{"compound": "Si(CH3)2* fragmentation step giving SiCH3* + CH3* on an Ru(0001) slab", "method": "r2SCAN+rVV10//rev-vdW-DF2", "remark": "not checked against measurements", "reaction energy with each species adsorbed separately [eV]": -0.61}
{"compound": "Si(111) with one F on each top Si atom", "system": "etch step (*Si)2SiF2 + HF(g) → (*Si)SiF3 + *SiH (HF breaking the Si-Si back bond; once the site has reacted with 1 F2), lateral cell area of 1.15 nm²", "method": "r2SCAN+rVV10", "remark": "not checked against measurements; an adsorbed atom starts beneath the surface; other bonds change too", "E(product) − E(separated reactants) [eV]": -1.23}
{"compound": "CH₃* → CH₂* + H* on Hf/N-terminated HfN(100)", "method": "RPBE//rev-vdW-DF2", "remark": "not checked against measurements; the program warned about an electronic state", "reaction energy with each species adsorbed separately [eV]": 0.82}
{"compound": "Al–N(CH₃)₂ bond cleavage in Al(N(CH₃)₂)2Br* giving Al(N(CH₃)₂)Br* + N(CH₃)₂* on the Al termination of Al₃Ti(110)", "method": "RPBE//rev-vdW-DF2", "remark": "this method puts whole depositions too far uphill", "reaction energy with each species adsorbed separately [eV]": -0.16}
{"compound": "dissociation step Mo(HBr)(NH₂)Br₃(ad) → Mo(NH₂)Br₃(ad) + HBr(ad) on β-Mo₂N(001) with mixed Mo/N termination", "method": "r2SCAN+rVV10//rev-vdW-DF2", "remark": "this method puts whole depositions too far uphill; may include the slab's own magnetism", "reaction energy with each species adsorbed separately [eV]": -0.21}
{"compound": "transfer of SiH₃ from adsorbed cyclo[CH(SiH₃)CHCHCHCH] to the Ni-terminated (100) face of δ-Ni₂Si (axis order b < a < c) to leave adsorbed Cp", "method": "optB88-vdW//rev-vdW-DF2", "remark": "not checked against measurements", "reaction energy with each species adsorbed separately [eV]": -0.18}
{"compound": "low-cristobalite SiO₂(101) with 4.9 single silanol groups per square nanometre", "system": "reaction O-AlMe2* + H2O + H2O → O-AlMe(OH)* + CH4 + H2O (co-reactant's ligand exchange; following O-H* + AlMe3 → O-AlMe2* + CH4; the grafted Al is bonded to one O and one OH of the surface), 1.63 nm² slab cell", "method": "rev-vdW-DF2//r2SCAN+rVV10", "remark": "not checked against measurements", "overall reaction energy, from separated reactants to separated products [eV]": -1.54, "best-site reaction energy including product desorption, from separated reactants to separated products (best of the sites found) [eV]": -1.85, "E_rxn with the gaseous product still adsorbed, relative to the separated reactants [eV]": -2.11, "total desorption energy for the two gaseous byproducts [eV]": 0.57}
{"compound": "the reaction MoBr2* → MoBr* + Br* on Mo(321)", "method": "r2SCAN+rVV10//rev-vdW-DF2", "remark": "this method puts whole depositions too far uphill", "reaction energy with each species adsorbed separately [eV]": -0.35}
{"compound": "otherwise H-covered Si(001)-2×1", "system": "reaction SnH3* + H* → SnH2* + H2(g) (elimination from an adsorbed fragment; the group's H leaves with the other site's H) at the two atoms of one dimer (Ge-SnH3 and Ge-H), 2.36 nm² cell", "method": "r2SCAN+rVV10", "remark": "not checked against measurements", "reaction energy (to the separated products, at the best site found) [eV]": 0.84}
{"compound": "clean TiN (100) facet", "system": "reaction RuO4 → RuO3* + O* at a full inhibitor layer of acetylacetone (enol) (bound by Hacac → C5H7O2* + ½ H2; 3.4 per nm²), less one molecule per cell,, lateral cell area: 1.78 nm²", "method": "optB88-vdW//r2SCAN+rVV10", "remark": "not checked against measurements; its electronic state is in doubt; other bonds change too", "E(adsorbed products) − E(separated reactants) [eV]": -6.61}
{"compound": "formation of Al(N(CH₃)₂)3F* and IrF₅* from Al(N(CH₃)₂)3* and IrF₆* on the Al/Ir termination of IrAl(110)", "method": "rev-vdW-DF2", "remark": "this method puts whole depositions too far uphill; the surface itself rearranges", "reaction energy with each species adsorbed separately [eV]": -2.55}
{"compound": "Y₂O₃ in non-crystalline form", "system": "reaction Y-O + H2O → Y-OH + H-O of one molecule with one Y-O bond, lowest-lying among such bonds considered", "method": "PBE0-D3(BJ) on r2SCAN+rVV10 geometries", "remark": "the same calculation in r2SCAN+rVV10 missed its lab check on reaction energies; a learned potential made the glass; the search is unsure in glasses with a metal; the attacked bond doesn't fully break", "E(product) − E(empty glass) − E(free molecule) [eV]": -1.47}
{"compound": "surface reaction CH₃C(CH₂)NH₂_ads → CH₂C(CH₂)NH₂_ads + H_ads on single-crystal Cu(111)", "method": "r2SCAN+rVV10//rev-vdW-DF2", "remark": "not checked against measurements", "reaction energy with each species adsorbed separately [eV]": 0.11}
{"compound": "the reaction Si2H6* → SiH3SiH2* + H* on Ru/Si-terminated CsCl-type RuSi(110)", "method": "r2SCAN+rVV10//rev-vdW-DF2", "remark": "not checked against measurements; an adsorbate has partly split; a bond is so stretched that an adsorbate may be little more than its pieces", "reaction energy with each species adsorbed separately [eV]": 0.19}
{"compound": "reaction Rh(EtCp)(cod)* → Rh(cyclo[CCH2CH2CHCHCH2CH2CH])(EtCp)* + H* on Rh(211)", "system": "cod: 1,5-cyclooctadiene", "method": "optB88-vdW//rev-vdW-DF2", "remark": "this method puts whole depositions too far uphill", "reaction energy with each species adsorbed separately [eV]": -0.41}
{"compound": "bare (0001) face of cobalt", "system": "reaction Ru(tmm)(CO)3 → Ru(tmm)(CO)2* + CO* (Ru(tmm)(CO)3 = tricarbonyl(trimethylenemethane)ruthenium) at a full inhibitor layer of acetylacetone (enol) (bound by Hacac → C5H7O2* + ½ H2; 2.7 per nm²), less one molecule per cell,, lateral cell area: 1.47 nm²", "method": "r2SCAN+rVV10", "remark": "not checked against measurements", "E(adsorbed products) − E(separated reactants) [eV]": -1.87}
{"compound": "bare (110) face of tungsten", "system": "reaction PhNMe2 → C8H10N* + H* (by C-H scission; PhNMe2 = N,N-dimethylaniline), lateral cell area: 1.13 nm²", "method": "rev-vdW-DF2//r2SCAN+rVV10", "remark": "not checked against measurements", "E(adsorbed products) − E(separated reactants) [eV]": -3.88}
{"compound": "β-Si₃N₄(0001) with 6.0 × 10¹⁴ cm⁻² OH and 6.0 × 10¹⁴ cm⁻² NH", "system": "reaction O-H* + Hf(NMe2)4 → O-Hf(NMe2)3* + HNMe2 (Hf(NMe2)4 = tetrakis(dimethylamido)hafnium) at a full inhibitor layer of bis(dimethylamino)dimethylsilane (bound by SiMe2(NMe2)2 + H* → SiC4H12N* + C2H7N; 2.0 per nm²), less one molecule per cell,, lateral cell area: 1.50 nm²", "method": "ωB97M-V//r2SCAN+rVV10", "remark": "not checked against measurements; the separated products may be too high; the slab has a lower form", "energy of the separated products relative to the separated reactants [eV]": -1.79}
{"compound": "CN* -> C* + N* on Si-terminated NbSi₂(101̄2)", "method": "optB88-vdW//rev-vdW-DF2", "remark": "not checked against measurements; the surface itself rearranges", "reaction energy with each species adsorbed separately [eV]": -0.59}
{"compound": "elementary step MoO(OH)Br₂* + * → MoOBr₂* + OH* on tetragonal MoSi₂(112) with Si termination", "method": "r2SCAN+rVV10//rev-vdW-DF2", "remark": "this method puts whole depositions too far uphill; the surface itself rearranges", "reaction energy with each species adsorbed separately [eV]": -0.79}
{"compound": "Al(CH₃CH(CH₂)CH₃)F₂(ad) → AlF₂(ad) + CH₃CH(CH₂)CH₃(ad) on γ-TiAl(110) (Al termination)", "method": "rev-vdW-DF2", "remark": "this method puts whole depositions too far uphill", "reaction energy with each species adsorbed separately [eV]": 0.58}
{"compound": "hydroxylated HfO₂ (monoclinic) (1̄11), 2.3 terminal + 2.3 bridging OH/nm^2", "system": "reaction O-H* + WF6 → O-WF5* + HF (first ligand exchange), 1.31 nm² slab cell", "method": "ωB97M-V//r2SCAN+rVV10", "remark": "not checked against measurements", "best-site reaction energy including product desorption, from separated reactants to separated products (best of the sites found) [eV]": -2.45}
{"compound": "dissociation of adsorbed Cp into adsorbed cyclo[CCHCHCHCH] and an adsorbed H atom on the Al-terminated Al₃Ta(110) surface", "method": "r2SCAN+rVV10//rev-vdW-DF2", "remark": "not checked against measurements", "reaction energy with each species adsorbed separately [eV]": 0.96}
{"compound": "elementary step CH₃I* → CH₃* + I* on the Si-terminated (011) surface of IrSi (axes b < a < c)", "method": "r2SCAN+rVV10//rev-vdW-DF2", "remark": "not checked against measurements", "reaction energy with each species adsorbed separately [eV]": -1.96}
{"compound": "formation of Cp_ads and H_ads from CpH_ads on the Al/Sc-terminated Al₃Sc(111) slab", "method": "RPBE//rev-vdW-DF2", "remark": "not checked against measurements", "reaction energy with each species adsorbed separately [eV]": -0.85}
{"compound": "reaction AlCpI2* → AlCpI* + I* on Al-terminated θ-CuAl2(001)", "method": "r2SCAN+rVV10//rev-vdW-DF2", "remark": "this method puts whole depositions too far uphill; an adsorbate has partly split", "reaction energy with each species adsorbed separately [eV]": -0.01}
{"compound": "the reaction CF3C(O)O* → CF2C(O)O* + F* on Ir(111)", "method": "RPBE//rev-vdW-DF2", "remark": "not checked against measurements", "reaction energy with each species adsorbed separately [eV]": 0.95}
{"compound": "clean (001) surface of C54-TiSi₂", "system": "reaction EtOH → C2H5O* + H* (by C-H scission, with further changes of bonds; EtOH = ethanol), lateral cell area: 1.57 nm²", "method": "RPBE//r2SCAN+rVV10", "remark": "not checked against measurements; other bonds change too; the slab has a lower form", "E(adsorbed products) − E(separated reactants) [eV]": 0.82}
{"compound": "amorphous hydrogenated silicon carbonitride (a-SiCN:H) containing 39 at.% hydrogen (Si₃₆N₂₂C₂₈H₅₄ model)", "system": "reaction Si-CH3 + H2 → Si-H + CH4 of one molecule with one Si-CH3 bond, one representative bond, d(Si–C) = 1.87 Å, attacked Si bound to 1 H + 3 C, leaving C to 3 H + 1 Si, angles to the bond at C = 105°, 113°, 114°", "method": "r2SCAN+rVV10", "remark": "this method missed its lab check on reaction energies; the glass is a bond-switching model", "final-state energy relative to the free reactant molecule and pristine glass (by-product in the gas phase, negative if exoergic) [eV]": -0.24}
{"compound": "ligand loss from Mo(N(CH₃)₂)4* to give Mo(N(CH₃)₂)3* and N(CH₃)₂* on silicon-terminated Mo₃Si(110)", "method": "r2SCAN+rVV10//rev-vdW-DF2", "remark": "this method puts whole depositions too far uphill; an adsorbed state has a lower form, perhaps behind a barrier", "reaction energy with each species adsorbed separately [eV]": -3.18}
{"compound": "SiClCH₂CHCH₂(a) → SiCH₂CHCH₂(a) + Cl(a) on the Si-terminated (111) face of CoSi₂", "method": "optB88-vdW//rev-vdW-DF2", "remark": "not checked against measurements", "reaction energy with each species adsorbed separately [eV]": 0.22}
{"compound": "a-Al₂O₃ (7.2 OH/nm²)", "system": "reaction APTES → C9H22NO3Si* + H* (by N-H scission; APTES = (3-aminopropyl)triethoxysilane), lateral cell area: 1.11 nm²", "method": "ωB97M-V//r2SCAN+rVV10", "remark": "not checked against measurements; one patch of a glass that a learned potential made; the slab has a lower form", "E(adsorbed products) − E(separated reactants) [eV]": -1.10}